First-principles data

With HSE, we obtain for UO2Cl2 (Pnma) a theoretical band gap of 3.43 eV.
With r²SCAN, we obtain for trigonal Ba₂Cu₇Sb (No. 149) a total magnetic moment per atom of 0.00 Bohr magnetons per atom.
With r²SCAN, we obtain for ThHfSi (I4/mmm) (remark: the magnetic order is undecided) a largest atomic magnetic moment of 0.10 Bohr magnetons, a saturation magnetisation μ_0M_s of 0.07 T, an absolute spin polarisation at the Fermi level of 9 % and an energy of the lowest non-ferromagnetic order relative to the ferromagnetic state of 1.3 meV per magnetic atom.
With r²SCAN, we obtain for the hydrogen interstitial in hexagonal Os₄B₅ (No. 194) a H–host binding energy for a single guest atom of -1.68 eV and a relaxation volume of one H interstitial of 2.9 Å^3.
Calculations on TlSn2O2Br (Cmcm) with HSE06+D3 yield a theoretical smallest valence-to-conduction band separation at the same k-point of 2.70 eV, a theoretical density of 6.08 g/cm3 and an energy relative to competing phases of 141 meV/atom.
With r²SCAN+rVV10, we obtain for NaLiTiF6 (P312) a theoretical band gap of 5.58 eV.
Calculations on the (110) surface of Sc3BBi (Pm-3m) with r²SCAN+rVV10 yield an E_surf of 1.66 J/m2.
With r²SCAN, we obtain for the (311) surface of Pb2MgWO6 (Fm-3m) (remark: perhaps lowered by a distortion) an E_surf of 0.79 J/m2.